First-principles data

Within DFT-LDA, the (11-20) facet of ordered In0.5Ga0.5Sb (P3m1) (8.9 Å film) (remark: doubtful: it includes the strain energy of another functional's geometry) is found to have a γ_surf of 0.5 J/m^2.

Within SevenNet-l3i5 (machine-learned potential), the (001) surface of rock-salt NbC (Fm-3m) (8.9 Å film) is found to have a γ_surf of 1.5 J/m^2. When NbC (Fm-3m) is measured, the mean surface energy is 2.35 J/m².

The (11-20) facet of Cd2BaP2 (P-3m1) (4.5 Å film) was studied in DFT (PBEsol) (remark: doubtful: it includes the strain energy of another functional's geometry), where its γ_surf equals 0.6 J/m^2.

Within PET-OMat-S (machine-learned potential), the (100) surface of CaN2 (I4/mmm) (5.3 Å film) is found to have a γ_surf of 0.5 J/m^2.

Within MACE-MPA-0 (machine-learned potential), the (100) surface of ZrTi3O8 (Cmmm) (9.9 Å film) is found to have a γ_surf of 0.6 J/m^2.

Within DFT (PBEsol), the (111) facet of purple plague (Al2Au) (13.9 Å film) is found to have a γ_surf of 1.2 J/m^2.

The (111) facet of L12 Co3Nb (8.3 Å film) was studied in vdW-DF-cx (remark: doubtful: it includes the strain energy of another functional's geometry), where its γ_surf equals 3.3 J/m^2.

The (110) facet of L10 FePt (P4/mmm) (3.8 Å film) was studied in MEAM (force field), where its γ_surf equals 2.7 J/m^2.

The (100) facet of ZnHg3MgTe5 (Imm2) (6.8 Å film) was studied in DFT (r2SCAN) (remark: doubtful: it includes the strain energy of another functional's geometry), where its γ_surf equals 0.2 J/m^2.

The (110) facet of rock-salt MgO (9.0 Å film) was studied in LAK (remark: doubtful: it includes the strain energy of another functional's geometry), where its γ_surf equals 2.4 J/m^2. Measurements on MgO (Fm-3m) find a mean surface energy of 1.2 J/m² (approximate experimental value).

Within DFT (r2SCAN), the (110) facet of YScN2 (P4/mmm) (11.7 Å film) (remark: doubtful: it includes the strain energy of another functional's geometry) is found to have a γ_surf of 1.0 J/m^2.

The (010) facet of β-LiAsSe2 (10.8 Å film) was studied in r²SCAN+D3(BJ) (remark: doubtful: it includes the strain energy of another functional's geometry), where its γ_surf equals 0.3 J/m^2.

The (010) facet of Si2GeN4 (P21/m) (4.4 Å film) was studied in revPBE (remark: doubtful: it includes the strain energy of another functional's geometry), where its γ_surf equals 2.3 J/m^2.

The (10-10) facet of GaInO3 II (8.6 Å film) was studied in DFT (PBEsol), where its γ_surf equals 1.1 J/m^2.

Within LAK, the (001) surface of rock-salt BaO (Fm-3m) (16.8 Å film) (remark: doubtful: it includes the strain energy of another functional's geometry) is found to have a γ_surf of 0.4 J/m^2.

The (10-11) facet of beta-quartz BeF2 (10.0 Å film) was studied in DFT (r2SCAN), where its γ_surf equals 0.7 J/m^2.

The (100) facet of ZnMg5O6 (C2/m) (19.2 Å film) was studied in DFT (PBE), where its γ_surf equals 0.9 J/m^2.

The (001) surface of Ni3Al4 (C2/m) (13.7 Å film) was studied in DFT (r2SCAN) (remark: doubtful: it includes the strain energy of another functional's geometry), where its γ_surf equals 1.5 J/m^2.

The (100) surface of alpha-MgH2 (P42/mnm) (15.6 Å film) was studied in SevenNet-l3i5 (machine-learned potential), where its γ_surf equals 0.5 J/m^2.

The (11-20) facet of Cd2AsBr (P3m1) (6.7 Å film) was studied in PET-MAD-S 1.6 (machine-learned potential), where its γ_surf equals 0.3 J/m^2.

The (110) facet of ordered Hf0.25Ti0.75 (P4/mmm) (6.4 Å film) was studied in DFT-LDA (remark: doubtful: it includes the strain energy of another functional's geometry), where its γ_surf equals 1.9 J/m^2.

Within optB88-vdW, the (100) facet of Cd2SnF6 (I4/mmm) (5.9 Å film) (remark: doubtful: it includes the strain energy of another functional's geometry) is found to have a γ_surf of 0.6 J/m^2.

The (100) facet of GeSi2C2Sn (I-4m2) (6.9 Å film) was studied in DFT (PBEsol), where its γ_surf equals 1.3 J/m^2.

The (11-20) facet of AlAg (P-6m2) (8.8 Å film) was studied in PET-MAD-S 1.6 (machine-learned potential), where its γ_surf equals 1.0 J/m^2.

Within DFT (PBEsol), the (001) facet of TaAs2 (C2/m) (13.5 Å film) is found to have a γ_surf of 2.1 J/m^2.

Within DFT (PBE), the (010) facet of GeSc2SeTe3 (Imm2) (8.7 Å film) (remark: doubtful: it includes the strain energy of another functional's geometry) is found to have a γ_surf of 0.3 J/m^2.

The (010) facet of In2Al2BP5 (Cm) (3.8 Å film) was studied in DFT (PBE), where its γ_surf equals 0.5 J/m^2.

The (100) facet of ZrCo2Si2 (I4/mmm) (5.6 Å film) was studied in DFT (PBEsol), where its γ_surf equals 2.9 J/m^2.

The (111) surface of L12 TaCo3 (Pm-3m) (6.2 Å film) was studied in DFT (PBEsol), where its γ_surf equals 3.1 J/m^2.

Within PET-OMat-S (machine-learned potential), the (001) surface of FeB (Cmcm) (7.4 Å film) is found to have a γ_surf of 3.0 J/m^2.

Within DFT (PBEsol), the (010) surface of SiO2 (Cc) (13.1 Å film) is found to have a γ_surf of 1.9 J/m^2. As measured, SiO2 (amorphous, fused silica) has a mean surface energy of 0.3 J/m² (approximate, solid-vapour).

Within revTPSS, the (111) surface of vacancy-ordered double perovskite Cs2SnCl6 (Fm-3m) (12.4 Å film) (remark: doubtful: it includes the strain energy of another functional's geometry) is found to have a γ_surf of 0.0 J/m^2.